GGA-PBEsol predicts that Si substituting for Ti in MoSi2-type Ti2Pd (space group I4/mmm) (1 in 18) has a DOS near EF (about ±0.4 eV) of 0.792 states/eV per atom. HSE predicts that a Si-for-P substitution in In7P3As4 (space group No. 146) (substitution level 1/6) has a calculated widest band gap in the vicinity of the Fermi level of 0.617 eV and a calculated energy gap between occupied and unoccupied states of 0.000 eV. r²SCAN gives a neutral Zr interstitial in Zr3NO (space group No. 148) (supercell of 30 atoms) a DOS near EF (about ±0.4 eV) of 0.410 states/eV per atom. HISS predicts that neutral antisite Ag on the Y sublattice (next to 5 Ag and 3 Ga) in Y4Ag3Ga (space group No. 166) (supercell of 32 atoms) has a DOS near EF (about ±0.4 eV) of 0.533 states/eV per atom. r²SCAN gives the (100) facet of Ba4SbBiO (space group No. 107) (thickness t = 10.4 Å) a CBM depth below vacuum of 1.71 eV. PET-OMAD-S+D3(BJ) (machine-learned potential) gives the (100) facet of Ga2Al3P5 (space group No. 5) (thickness t = 8.6 Å) a γ_surf of 1.75 J m⁻². PBEsol+D3(BJ) gives a (001) film of BaSnBi2 (thickness ≈ 9 Å, indices referred to the ordered cell, As substituted for the outermost Bi) (remark: doubtful: the cells may differ in a second way, such as a distortion that only some of them made, so their differences needn't come from the stated change) a DOS near EF (about ±0.2 eV) of 0.595 states/eV per atom. DFT-LDA predicts that a neutral vacant Ag site (site 1 of 3) in CoAg3Al3 (space group No. 160) (supercell of 28 atoms) has a DOS near EF (about ±0.4 eV) of 0.556 states/eV per atom and a spin polarisation of the electronic states near the Fermi level of -22.33 %.